compound  space group  theory  lowest optical phonon at the zone centre (negative if imaginary) [cm⁻¹]
MgNb2Rh3  P4/mmm  DFT-PBEsol  85.99
NaMgCuF6  P312  SevenNet-l3i5 (machine-learned potential)  124.7
Pt4Ni5  I4/mmm  DFT-PBEsol  97.20
VMo4  C2/m  MACE-MPA-0 (machine-learned potential)  153.2
Sn2Ge3C  P3m1  MACE-MPA-0 (machine-learned potential)  41.92
In4GaPSb4  Cm  DFT-PBEsol  35.73
Mg4Ag3Ge  R-3m  DFT-PBEsol  60.95
Ru2ZnO6  P42/mnm  MACE-MPA-0 (machine-learned potential)  90.70
LiSn3BiTe5  R3m  DFT-PBEsol  31.50
LaY5Sb6  C2/m  PET-MAD-S 1.6 (machine-learned potential)  57.28
Pd3NiSb8  R-3  DFT-PBEsol  60.37
TaVCrC2  R3m  DFT (r2SCAN)  121.7
W2Mo5  I4/mmm  PET-MAD-S 1.6 (machine-learned potential)  77.47
CsCO3  R-3c  DFT-PBEsol  17.82
Ni8N  Fm-3m  MACE-MPA-0 (machine-learned potential)  111.0
YSc4  I4/mmm  DFT-PBEsol  78.92
ScSbSe3  P21/m  PET-OMAD-S+D3(BJ) (machine-learned potential)  49.70
BaSrPt2Ga2  P-3m1  DFT-PBEsol  50.20
Sn4GeSe5  I4  DFT-PBEsol  25.59
HfIr8  I4/mmm  DFT-PBEsol  109.6
KNa2P  Pmmn  PET-OMat-S (machine-learned potential)  48.02
MgSn3O4  C2/m  MACE-MPA-0+D3(BJ) (machine-learned potential)  51.54
Ti2Ta2Ru3Cu  R3m  DFT-PBEsol  64.80
Ba2AuO2I  R-3m  DFT-PBEsol  41.13